Simulation summary

r²SCAN+rVV10 gives the (321) surface of In₄Se (I4/m) a surface energy of 0.44 J/m².